Computed values

Al$_5$RhFe$_4$ [Pmmm]
functional: DFT-r2SCAN
net magnetic moment: 0.00 μB/atom

HgCu$_2$SrBa$_2$O$_6$ [P4/mmm]
functional: r²SCAN+U
net magnetic moment: 0.00 μB/atom

Ni$_{15}$Mn$_4$Sb [P4/mmm]
functional: DFT-r2SCAN
net magnetic moment: 1.15 μB/atom

ThCe$_4$N$_5$H$_4$ [I$\bar{4}$]
functional: DFT-r2SCAN
net magnetic moment: 0.07 μB/atom

Ag$_2$Ba$_3$ [R$\bar{3}$]
functional: DFT-r2SCAN
net magnetic moment: 0.05 μB/atom

strontium cobalt tungstate [C2/m]
functional: r²SCAN+U
net magnetic moment: 0.00 μB/atom

Co$_4$Zr$_3$Ge$_2$Si$_2$ [Immm]
functional: DFT-r2SCAN
net magnetic moment: 0.00 μB/atom

BiCeSr$_2$O$_6$ [P2$_1$/c]
functional: DFT-r2SCAN
net magnetic moment: 0.00 μB/atom

Na6MnF8 [Fm-3m]
functional: r²SCAN+U
net magnetic moment: 0.33 μB/atom

TaMnBa$_2$O$_6$ [Pnma]
functional: r²SCAN+U
net magnetic moment: 0.00 μB/atom

CeAuSb [P63/mmc]
functional: r²SCAN+rVV10
net magnetic moment: 0.00 μB/atom

GaCuTlF$_6$ [C2]
functional: r²SCAN+U
net magnetic moment: 0.11 μB/atom

Li5Mn3Fe2O10 [P-1]
functional: r²SCAN+U
net magnetic moment: 0.00 μB/atom

Sn$_4$Rh$_3$MnSr$_2$ [P$\bar{4}$m2]
functional: DFT-r2SCAN
net magnetic moment: 0.00 μB/atom

W$_2$CrAlO$_8$ [P2/c]
functional: r²SCAN+U
net magnetic moment: 0.00 μB/atom

NiCrO4·H2O [C2/c]
functional: r²SCAN+U
net magnetic moment: 0.00 μB/atom

U$_3$LaCs$_2$O$_{12}$ [R$\bar{3}$m]
functional: DFT-r2SCAN
net magnetic moment: 0.05 μB/atom

PuCeO$_4$ [R$\bar{3}$m]
functional: DFT-r2SCAN
net magnetic moment: 0.67 μB/atom

WSnF$_5$ [C2/c]
functional: r²SCAN+U
net magnetic moment: 0.00 μB/atom

FeTlTeO$_6$ [P$\bar{3}$1c]
functional: r²SCAN+U
net magnetic moment: 0.00 μB/atom

TlCdCe [P6$_3$/mmc]
functional: DFT-r2SCAN
net magnetic moment: 0.00 μB/atom

Mn$_3$Nb$_2$Ge [R$\bar{3}$m]
functional: DFT-r2SCAN
net magnetic moment: 0.00 μB/atom

Nb$_{15}$Ti [Pm$\bar{3}$m]
functional: DFT-r2SCAN
net magnetic moment: 0.00 μB/atom

Ga$_3$Ru$_2$Ca [P6/mmm]
functional: DFT-r2SCAN
net magnetic moment: 0.00 μB/atom